Computed values

## Ruddlesden-Popper Fe₂Sr₃O₆ (I4/mmm, No. 139)
r²SCAN+U results
Fe 3d orbital occupancy per atom: 5.7
occupied Fe 3d band centre relative to the VBM: -5.27 eV
O 2p orbital occupancy per atom: 5.3
occupied O 2p band centre relative to the VBM: -2.20 eV

## Mn₂AgRb₃Br₉ (P3̄m1, No. 164)
r²SCAN+U+rVV10 results
Rb 4p orbital occupancy per atom: 6.0
occupied Rb 4p band center relative to the Fermi level: -10.09 eV
Ag 4d orbital occupancy per atom: 9.7
occupied Ag 4d band center relative to the Fermi level: -3.24 eV
Mn 3d orbital occupancy per atom: 5.2
occupied Mn 3d band center relative to the Fermi level: -3.97 eV

## C2H11N9O8 (Cc)
r²SCAN+rVV10 results
N 2p orbital occupancy per atom: 3.2
occupied N 2p band centre relative to the VBM: -5.61 eV

## PrSb5O12 (R-3m)
r²SCAN results
Pr 5d orbital occupancy per atom: 1.1
occupied Pr 5d band centre relative to the VBM: -2.51 eV
Sb 5s orbital occupancy per atom: 1.0
occupied Sb 5s band centre relative to the VBM: -6.42 eV
Sb 5p orbital occupancy per atom: 1.2
occupied Sb 5p band centre relative to the VBM: -3.80 eV

## GaScZn₃O₆ (R3m, No. 160)
r²SCAN results
Zn 3d orbital occupancy per atom: 9.9
occupied Zn 3d band centre relative to the VBM: -4.38 eV
Sc 3d orbital occupancy per atom: 1.2
occupied Sc 3d band centre relative to the VBM: -2.93 eV
Ga 4s orbital occupancy per atom: 0.5
occupied Ga 4s band centre relative to the VBM: -6.70 eV

## C18H15ISn (P-1)
r²SCAN+rVV10 results
Sn 5s orbital occupancy per atom: 1.1
occupied Sn 5s band centre relative to the VBM: -6.70 eV
Sn 5p orbital occupancy per atom: 1.9
C 2p orbital occupancy per atom: 3.2
H 1s orbital occupancy per atom: 0.7
occupied H 1s band centre relative to the VBM: -5.01 eV

## WCaB₃ (P2₁/m, No. 11)
r²SCAN results
W 5d orbital occupancy per atom: 4.9
occupied W 5d band center relative to the Fermi level: -3.42 eV
B 2p orbital occupancy per atom: 2.6
occupied B 2p band center relative to the Fermi level: -4.64 eV

## NaZr2(PO4)3 (R-3c)
r²SCAN results
Zr 4d orbital occupancy per atom: 1.7
occupied Zr 4d band centre relative to the VBM: -3.98 eV
P 3p orbital occupancy per atom: 1.0
occupied P 3p band centre relative to the VBM: -5.09 eV
O 2p orbital occupancy per atom: 5.0
occupied O 2p band centre relative to the VBM: -2.75 eV

## Pt₃PdGe₂ (Pmc2₁, No. 26)
r²SCAN results
Pd 4d orbital occupancy per atom: 9.3
occupied Pd 4d band center relative to the Fermi level: -3.10 eV
Pt 5d orbital occupancy per atom: 9.0
occupied Pt 5d band center relative to the Fermi level: -3.80 eV
Ge 4s orbital occupancy per atom: 1.4
occupied Ge 4s band center relative to the Fermi level: -10.06 eV

## C13H16ClN5O3PtS (P-1)
r²SCAN+rVV10 results
N 2p orbital occupancy per atom: 3.3
occupied N 2p band centre relative to the VBM: -6.47 eV
H 1s orbital occupancy per atom: 0.6
occupied H 1s band centre relative to the VBM: -6.26 eV
S 3p orbital occupancy per atom: 3.8
occupied S 3p band centre relative to the VBM: -4.10 eV

## Sn₆Au₃Ba₂ (P6̄2m, No. 189)
r²SCAN results
Ba 5p orbital occupancy per atom: 6.0
occupied Ba 5p band center relative to the Fermi level: -14.10 eV
Au 5d orbital occupancy per atom: 9.6
occupied Au 5d band center relative to the Fermi level: -5.21 eV
Sn 5s orbital occupancy per atom: 1.6
occupied Sn 5s band center relative to the Fermi level: -7.32 eV

## Y3Ag2Al7 (R-3m)
r²SCAN results
Y 4d orbital occupancy per atom: 2.2
occupied Y 4d band center relative to the Fermi level: -1.93 eV
Ag 4d orbital occupancy per atom: 9.7
occupied Ag 4d band center relative to the Fermi level: -5.94 eV
Al 3p orbital occupancy per atom: 2.4
occupied Al 3p band center relative to the Fermi level: -3.28 eV